First-principles data

We ran r2SCAN ΔSCF on an O atom (of a hydroxyl; neighbours Ga at 1.87 Å (which has 4 O), In at 2.22 Å (6 O); H at 0.980 Å; 0.98 Å from the defect) at interstitial H (charge +1; as a hydroxyl; nearest metals Ga at 2.4 Å, In at 2.7 Å, Ga at 2.8 Å, Zn at 2.9 Å and Ga at 2.9 Å) in low-density a-InGaZnO4 (ρ = 5.53 g/cm³) (remark: a learned potential made the glass; without the cell's charged background, about 0.2 eV higher per unit of positive charge) and found that its O 1s core-level shift (CLS) from the mean O binding energy in the pristine film is 1.75 eV.